HSE06 predicts that O interstitial near the amorphous HfO2/amorphous Al2O3 interface (inside the amorphous Al2O3 film, 5.5 Å off interface 1, +1 state bonded to 1 aluminum and 1 oxygen, -2 state bonded to 3 aluminum) (remark: one site in one model; this method missed its lab check) has a Fermi level above the amorphous HfO2 VBM at which charge states +1 and 0 have equal formation energy of 1.06 eV, a conduction band minimum of amorphous HfO2 minus the (+1/0) charge transition level of 4.49 eV, a Fermi level above the amorphous Al2O3 VBM at which charge states +1 and 0 have equal formation energy of 1.00 eV and a conduction band minimum of amorphous Al2O3 minus the (+1/0) charge transition level of 4.44 eV.

r2SCAN+rVV10 gives a top Si atom (originally bonded to 4 O) carrying 2 acnac (the surface has 2 H on its O atoms; acnac = 4-iminopent-2-en-2-olate) on amorphous SiO2 with a free OH coverage of 1.4 per nm² (simulation cell with a 1.45 nm² cross-section parallel to the surface) (remark: a state may be metastable; another Si also takes a fifth neighbour, which the equation doesn't show; one patch of a glass that a learned potential made; the site is in a strained three-membered ring; the surface is metastable, as it has a lower form) an outward displacement of the Si atom of 1.52 angstrom and a number of surface bonds retained by the Si atom of 1.

r2SCAN ΔSCF on r2SCAN+rVV10 geometries gives a surface Cu atom (bonded to 9 Cu, and to Al of the adsorbate; level with the adsorbate-free surface's top heavy atom) beside intact adsorbed AlH3(NEtMe2) on uncovered (111) face of copper (coverage = 1.14/nm2) (remark: its lab check passed, but had no case like this; at best metastable, as a reacted form is lower) a Cu 2p3/2 BE (vs. E_F, one-point calibration to experiment) of 932.71 eV, a copper 2p3/2 core-electron binding energy shift (ΔCEBE) from the same level in the substrate of -0.10 eV, a Cu 2p3/2 core-level shift excluding final-state screening, relative to the same line of the substrate of -0.21 eV and a Cu 2p3/2 XPS shift due to final-state effects, measured from the substrate's own peak of 0.11 eV.

r2SCAN+rVV10 gives the ligand transfer Cl* + BBr3 → Br* + BClBr2, which hands Br to a top Cu atom (originally bonded to 3 Cl) on CuCl(110) surface (simulation cell with a 1.60 nm² cross-section parallel to the surface) (remark: this method missed its lab check on barriers; includes a rearrangement after desorption; the ligand ends on another atom; the whole slab distorted, so it may not be the real surface) a highest overall barrier between any state and a later state, with the desorption step counted of 0.53 eV.

RPBE//rev-vdW-DF2 gives SiH3SiH2 adsorbed on Mo(321) with an F precoverage of 10.8 nm⁻² (1.11 nm² of surface per periodic cell) (remark: the same calculation in rev-vdW-DF2 missed its lab check on clean surfaces; an adsorbed state may be short-lived; an adsorbate has partly split) a coverage-induced change in adsorption energy from the clean surface (positive if weaker) of 2.64 eV.

PBEsol predicts that the band of the N-C stretch of CH2 bonded to C and N (mixed with the N-C stretch of CH3 bonded to N; the higher in wavenumber of 2 such; one mode per cell) at the reacting site before the step N-Hf(NH2)(NEtMe)2* + NH3 → N-Hf(NH2)2(NEtMe)* + HNEtMe (earlier: Hf(NEtMe)4 binds at N-H and loses NEtMe as HNEtMe, then NH3 replaces the grafted group's NEtMe with NH2, releasing HNEtMe) on NH2/NH-terminated β-Si3N4(0001) (6.0 NH2 nm⁻², 6.0 NH nm⁻²) (cell covering 1.5 square nanometres) (remark: not checked against measurements; rough, from few k-points) has an I_IR per cell (in-plane, x + y) of 34 km/mol.

PBEsol on r2SCAN geometries gives Au on N's site in Nb4N3 (space group I4/mmm) (the lowest of the inequivalent sites) (remark: not checked against measurements) a solution energy of Au relative to bulk Au and N2 of 8.13 eV.

r2SCAN+rVV10 predicts that (001)-oriented tetragonal P4mm PbTiO3 sandwiched between a SrO-terminated SrRuO3(001) bottom electrode and a SrO-terminated SrVO3(001) top electrode, electrodes shorted (17 cation planes thick, ending in TiO2, cubic perovskite SrRuO3 and cubic perovskite SrVO3 strained to fit the film, abrupt single-domain model, polarized away from the top interface, at the interface that the polarization points away from) (remark: not checked against measurements) has an areal density of contacts between titanium in the film and oxygen in the electrode of 6.6 per nm², a d_min(Ti_film–O_electrode) of 2.23 angstrom, an average Ti–O contact length (Ti in the film, O in the electrode) of 2.23 angstrom, an areal density of contacts between oxygen in the film and strontium in the electrode of 26.6 per nm², a d_min(O_film–Sr_electrode) of 2.59 angstrom and an average O–Sr contact length (O in the film, Sr in the electrode) of 2.59 angstrom.

LC-ωPBE-D3(BJ)/SMD//B3LYP-D4 predicts that the Si–O bond-breaking reaction of the OH⁻ anion with the tin silicate cluster SiF3-OSn(OH)3 in water (plus 3 explicit H2O, etchant conc. 1 M, proceeding associatively) (remark: this method missed its lab check; the metal has fewer neighbors than in many solids, so may react far more easily than its film; the metal may hold too few waters; forms with a further bridge, which can be much lower, were left out) has an activation free energy at 25 °C (largest rise from the reactants or any earlier minimum) of 30.8 kJ/mol and a log10 k (Eyring, per bond, k in s⁻¹, 25 °C, 1 M etchant) of 7.4.

CCSD(T)//ωB97X-D3(BJ) gives the gas-phase ion-pair formation e⁻ + TiCp(NMe2) → TiCp⁺ + NMe2⁻ + e⁻ (remark: not checked against measurements) a minimum energy thermochemically required for the reaction at 0 K of 8.91 eV.

r2SCAN gives Sb on N's site in wurtzite AlN (space group P63mc) (net spin 0 μB at charge 0 and 1 μB at charge -1) (remark: one charge would lose its carrier to a band; from an extrapolated curve; such values missed their lab check) a relaxation energy in charge state -1, from the equilibrium geometry of charge state 0 of 1.17 eV and a dimensionless Huang–Rhys coupling constant S for the defect relaxing in charge state -1 from its charge 0 geometry of 25.

DD-r2SCAN predicts that a substitutional N impurity at the O site (N_O) in tetragonal rutile stannic oxide (net spin moment: 2 μB for charge +1, 1 μB for charge 0) (remark: one charge is never the lowest (negative U); such values missed their lab check) has an emission FWHM at 0 K for electron capture in charge state +1 of 0.58 eV.

HSE06 on r2SCAN geometries predicts that a Zn atom (bonded to 4 O; 3.80 Å from the defect) at two interstitial H from a split H2 (charge 0; as one H on metal and a hydroxyl; the metals nearest to either H are Zn at 1.7 Å, Zn at 1.8 Å, Zn at 2.2 Å, In at 2.6 Å and In at 2.8 Å) in amorphous 2:1:3 indium-gallium-zinc oxide (remark: such values missed their lab check; a learned potential made the glass) has a C_Q(⁶⁷Zn) of 24.1 MHz.

rev-vdW-DF2 gives the step H2O* → OH* + H* on TMM-precovered Ru(0001) (2.9 TMM/nm²) (1.02 nm² cell, tmm: trimethylenemethane) an O–H distance in the transition state, breaking bond of 1.40 angstrom, an absolute value of the transition-state imaginary frequency, frozen slab of 1078 cm⁻¹, a Q_ads^TS (Bader, net) of -0.37 e and a ΔE_ZPE‡ for the forward reaction of -0.14 eV.

r2SCAN with semicore states gives an O atom (bonded to 2 In and 2 Ga at 1.91 to 2.33 Å) in amorphous In-Ga-O with In:Ga = 2:1 (quenched, defect-free, sample ID 8) (remark: such values missed their lab check; a learned potential made the glass) a ¹⁷O quadrupole coupling constant (C_Q) of 1.56 MHz.

r2SCAN predicts that Cr at the coincidence interface of Ir(111) with Ti-terminated TiN(111) (substituting on the most compressed Ir site, one solute atom per 1.02 nm², matched at 16:13 surface cells, rotated by 13.9°, TiN strained by 0.8% and 0.8%) (remark: not checked against measurements; an idealized interface, with no sites tried inside the TiN) has a segregation energy ΔE_seg from a bulk Ir substitutional site (negative if bound) of 0.13 eV.